Computed values

the bands' velocities (r²SCAN, with PBEsol's spin-orbit correction) gives tetragonal TaNi3 (spin-orbit: if heavy) a ħω_p (r2SCAN, incl. any SOC correction) of 4.30 eV. DFT (PBEsol) gives the (114) surface of Sc6SiN4 (I4/mmm) a work function of 2.84 eV.